Simulation summary

crystal, space group, case, functional, remark, "effective activation energy at 300 °C of diffusion by the Si antisite-vacancy pair, formation plus migration (in the basal plane) [eV]", "effective activation energy at 300 °C of diffusion by the divacancy, formation plus migration (in the basal plane) [eV]", "effective activation energy at 300 °C of diffusion by the W interstitial, formation plus migration (in the basal plane) [eV]"
WSi₂, No. 139, Si-rich by 0.2 at.%, RPBE + dilute-defect thermodynamics, the same calculation in r2SCAN missed its lab check on diffusion in compounds; a lower path may exist; may not be converged with the cell's size, 5.06, 6.12, 12.26